{"formula": "tetragonal Ba5Tm8Zn4O21", "sg": "I4/m, No. 87", "xc": "r²SCAN", "mean electron effective mass [m_e]": 2.30}